First-principles data

1. triclinic Ga3Al2BAs6 [P1, no. 1], Cd substitutional on Al (CdAl) (site 1 of 2), 1/4 substitution: PET-MAD-S 1.6+D3(BJ) (machine-learned potential) ΔE_sub 1.51 eV
2. trigonal GST-147, P substitutional on Sb (PSb) (site 2 of 2), 1/12 substitution: r2SCAN50 computed width of the largest electronic gap close to E_F 1.839 eV, computed occupied-unoccupied gap 1.839 eV; vs measured: GeSb4Te7 (amorphous): optical gap 0.5 eV (film, optical transmission)
3. cubic Ba2IrO6 [Fm-3m, no. 225]: SevenNet-l3i5 (machine-learned potential) bulk modulus B 48 GPa
4. orthorhombic Si7C5Ge2 [Imm2, no. 44], neutral missing Si atom (VSi) (site 3 of 4), calculated in a cell of 28 atoms: HSE mean density of states in a window of roughly ±0.4 eV centred on E_F 0.123 states/eV per atom
5. hexagonal Sr2Zn2GeSn(11-20) surface [P-6m2, no. 187], 6.7 Å slab: GGA-PBEsol work function φ 3.81 eV
6. rhombohedral BiSb2Te4 [R-3m, no. 166]: HSE06+D3(BJ) (remark: doubtful) mean density of states in a window of roughly ±0.2 eV centred on E_F 0.436 states/eV per atom
7. orthorhombic HgP2(100) surface [Pna21, no. 33], 9.8 Å slab: r²SCAN VBM depth below vacuum 4.95 eV
8. monoclinic Sr4P2ClBr [P2/m, no. 10], Ag substitutional on Sr (AgSr) (next to 1 Br, 2 Cl and 3 P), 1/16 substitution: r2SCAN+D3(BJ)-ATM total magnetic moment per cell 1 Bohr magnetons, largest local spin magnetic moment μ_spin 0.154 Bohr magnetons
9. orthorhombic BaMgY2O5 [Immm, no. 71]: r²SCAN heat of formation -3.49 eV/atom
10. alpha-PbO2-type stannic oxide(110) surface [Pbcn, no. 60], 7.3 Å slab: HSE VBM depth below vacuum 8.44 eV; vs measured: SnO2 (P42/mnm): ionisation energy 8.6 eV
11. zinc-blende BeSe [F-43m], Ge substituting for Se, 1 in 27: HSE computed width of the largest electronic gap close to E_F 1.552 eV, computed occupied-unoccupied gap 0.000 eV, total magnetic moment per cell 2 Bohr magnetons, largest local spin magnetic moment μ_spin 0.465 Bohr magnetons; vs measured: undoped BeSe (F-43m): band gap 4.0 eV
12. monoclinic Ti4AlSb(110) surface [C2/m, no. 12], 13.6 Å slab: r2SCAN+SOC mean density of states in a window of roughly ±0.2 eV centred on E_F 1.046 states/eV per atom
13. rhombohedral Nb2Mn3Ge [R-3m, no. 166], Ta substitutional on Nb (TaNb), 6.25% Ta-doped: GGA-PBEsol mean density of states in a window of roughly ±0.4 eV centred on E_F 1.044 states/eV per atom, degree of spin polarisation around E_F 43.78 %, total magnetic moment per cell 23.62 Bohr magnetons, largest local spin magnetic moment μ_spin 1.115 Bohr magnetons
14. δ′-niobium mononitride, Hf substitutional on Nb (HfNb), 1/18 substitution: OFR2 (remark: doubtful: it includes the strain energy of another functional's geometry) ΔE_sub -1.07 eV
15. Fe7Ni2, slab cut parallel to the (0001) plane, thickness ≈ 7 Å, indexed as {111} in the underlying cubic cell: GGA-PBEsol mean density of states in a window of roughly ±0.2 eV centred on E_F 1.336 states/eV per atom, degree of spin polarisation around E_F -52.00 %, largest local spin magnetic moment μ_spin 2.790 Bohr magnetons
16. tetragonal strontium hafnate, Mo substitutional on Sr (MoSr), 1/8 substitution: HSE (remark: doubtful: the cell's symmetry or starting geometry may have kept it from a lower structure) computed occupied-unoccupied gap 1.871 eV
17. tetragonal Ti5Se4(110) surface [I4/m, no. 87], 20.3 Å slab: r²SCAN mean density of states in a window of roughly ±0.2 eV centred on E_F 0.671 states/eV per atom
18. SrZnO2 [P3121]: r²SCAN hole effective mass (harmonic mean over directions) 2.451 mₑ, G_VRH 32.86 GPa, Young's modulus E in the Hill approximation 89.08 GPa, elastic modulus C11 152.4 GPa, elastic modulus C12 94.12 GPa, elastic modulus C13 74.49 GPa
19. Ru2Al3 [I4/mmm]: HSE mean density of states in a window of roughly ±0.2 eV centred on E_F 0.182 states/eV per atom
20. monoclinic AlNbO4 [C2/m], Fe substituting for Al, 25% Fe: HSE unit-cell edge length a 12.20 angstrom, unit-cell edge length b 3.780 angstrom, cell length c 6.510 angstrom, average of the 6 shortest interatomic distances from the doping site 1.999 angstrom, relative change in mean atomic volume 2.210 %
21. HfTiZrS3Se3 [R3]: PET-OMat-S+D3(BJ) (machine-learned potential) heat of formation -1.42 eV/atom
22. rhombohedral Ga4AlPSb4 [R3m, no. 160], Si substitutional on Ga (SiGa) (site 3 of 4), 1/12 substitution: DFT-LDA mean density of states in a window of roughly ±0.4 eV centred on E_F 0.176 states/eV per atom
23. tetragonal Y2Sb(001) surface [P4/nmm, no. 129], 8.4 Å slab: DFT-LDA work function φ 2.95 eV
24. BaMgBiH [P4/nmm], (100) surface, 7.1 Å film: DFT-LDA VBM depth below vacuum 3.64 eV